{"compound": "TiAgAl2", "space_group": "P4/mmm", "system": "(110) surface, 4.1 Å film", "method": "PET-OMAD-S (machine-learned potential)", "surface energy [J/m²]": 1.47}